Ti2Mn5AlB2 (P4/mbm, #127)
functional: r2SCAN meta-GGA
net magnetic moment: 0.88 μB/atom

Mg2RhPt (P4/mmm)
functional: r2SCAN meta-GGA
reflectance (450 nm): 57 %
reflectance (550 nm): 68 %
reflectance (633 nm): 69 %
reflectance (650 nm): 68 %

Ca6Ag5Zn (Cmmm)
functional: r2SCAN meta-GGA
states at the Fermi level per eV per atom of its element (Ca 3d): 0.82
states at the Fermi level per eV per atom of its element (Ag 4d): 0.034
states at the Fermi level per eV per atom of its element (Zn 3d): 0.006

Au6GaAl3 (P21/m)
functional: r2SCAN meta-GGA
resistivity times mean free path along worst axis: 22.4 ×10⁻¹⁶ Ω m²

Ba4LaMg5 (P4/mmm, #123)
functional: r2SCAN meta-GGA
site moments (La): 0.12 μB

BaCo2P2 (P3_221, #154)
functional: r2SCAN meta-GGA
nearest neighbours (Co–P): 2.20 Å
nearest neighbours (Ba–P): 3.03 Å

Hf4CuGe4 (C2/m, #12)
functional: r2SCAN meta-GGA
reflectance (450 nm): 47 %
reflectance (550 nm): 48 %
reflectance (633 nm): 49 %
reflectance (650 nm): 50 %

Na5LiFe2(CO3)2(PO4)2 (Pm, #6)
functional: r2SCAN+U
formation energy: -2.17 eV/atom

GaAlSe3 (Cc, #9)
functional: r2SCAN+rVV10
elastic constant (C44): 22.8 GPa
elastic constant (C55): 22.0 GPa
elastic constant (C66): 27.3 GPa
elastic constant (C15): 9.1 GPa
elastic constant (C25): -9.3 GPa
elastic constant (C35): -2.4 GPa

YPd2Zn (Pmmn, #59)
functional: r2SCAN meta-GGA
states at the Fermi level per eV per atom of its element (Y 4d): 0.64
states at the Fermi level per eV per atom of its element (Pd 4d): 0.12
states at the Fermi level per eV per atom of its element (Zn 3d): 0.008

C4H11NO2 (P21/c)
functional: r2SCAN+rVV10
electron mass (at 11° from [10−1]): 0.88 m_e
electron mass (along b): 1.4 m_e
electron mass (at 24° from [101]): 1.5 m_e

MgTiCo2 (Fm-3m)
functional: r2SCAN meta-GGA
permittivity at 633 nm (ε1): 7.4
permittivity at 633 nm (ε2): 22

Sc3HfZr4 (Pmm2, #25)
functional: r2SCAN meta-GGA
volume: 23.4 Å³/atom

K2DyTmTe4 (P2/m)
functional: r2SCAN+rVV10
hole mass (along a): 0.36 m_e
hole mass (along b): 0.36 m_e
hole mass (normal to the ab plane): 2.3 m_e

Ni2CoGe (P4/mmm, #123)
functional: r2SCAN meta-GGA
field gradient Vzz (Ni): -4.99 ×10²¹ V/m²
field gradient's asymmetry (Ni): 0.40
quadrupole coupling size (Ni): 19.6 MHz
highest NQR line (Ni): 10.0 MHz
field gradient Vzz (Co): 6.05 ×10²¹ V/m²
field gradient's asymmetry (Co): 0.49

Zr2TaNi (P4/mmm)
functional: r2SCAN meta-GGA
states at the Fermi level per eV per atom of its element (Zr 4d): 0.76
states at the Fermi level per eV per atom of its element (Ta 5d): 0.58
states at the Fermi level per eV per atom of its element (Ni 3d): 0.34

Ca2IrGa7 (P-4m2, #115)
functional: r2SCAN meta-GGA
plasma frequency: 4.70 eV
rms Fermi velocity: 6.74 ×10⁵ m/s
resistivity times mean free path: 16.1 ×10⁻¹⁶ Ω m²
lowest plasma frequency: 2.60 eV
highest plasma frequency: 5.46 eV
resistivity times mean free path along best axis: 12.1 ×10⁻¹⁶ Ω m²

TiZn3 (Pmmn)
functional: r2SCAN meta-GGA
states at the Fermi level per eV per atom of its element (Ti 3d): 1.70
states at the Fermi level per eV per atom of its element (Zn 3d): 0.016

Hf5ZrN6 (C2/m, #12)
functional: r2SCAN meta-GGA
states at the Fermi level per eV per atom of its element (Hf 5d): 0.43
states at the Fermi level per eV per atom of its element (Zr 4d): 0.60
states at the Fermi level per eV per atom of its element (N 2p): 0.10

YInGeS4 (P2_1, #4)
functional: r2SCAN+rVV10
nearest neighbours (Ge–S): 2.20 Å
nearest neighbours (Y–S): 2.78 Å
nearest neighbours (In–S): 3.00 Å

NdIrGe (Pnma, #62)
functional: r2SCAN meta-GGA
nearest neighbours (Ir–Ge): 2.59 Å
nearest neighbours (Nd–Ir): 2.98 Å

La3Ge2Si4 (C2/m, #12)
functional: r2SCAN meta-GGA
volume: 22.6 Å³/atom

L11 NiCu (R-3m)
functional: r2SCAN meta-GGA
field gradient Vzz (Ni): -4.63 ×10²¹ V/m²
field gradient's asymmetry (Ni): 0.00
quadrupole coupling size (Ni): 18.1 MHz
highest NQR line (Ni): 9.07 MHz
field gradient Vzz (Cu): -0.27 ×10²¹ V/m²
field gradient's asymmetry (Cu): 0.00

TbOsB2 (Pnma)
functional: r2SCAN meta-GGA
unscreened plasma energy of free electrons: 2.01 eV
least unscreened plasma energy over polarisations: 1.73 eV
lowest plasmon: 19.39 eV
sunlight absorbed by an opaque piece: 51 %
daylight through a 10 nm film: 24 %
width of hyperbolic range: 0.00 eV